Calculations on an O atom (in C3H9O3Si; bonded to 2 O) of the adsorbed product of the step O-SiMe3* + O3 → O-SiMe2(OOOMe)* (earlier: SiMe3(NMe2) binds at O-H and loses NMe2 as HNMe2) on α-cristobalite SiO2(101) with 4.9 single silanols per nm² (coverage 0.61 per nm²) with r2SCAN ΔSCF on r2SCAN+rVV10 geometries (remark: not checked against measurements; the product may have lower forms) yield an initial-state part of the O 1s shift (relative to O bonded to 2 O in gaseous O3) of -3.99 eV.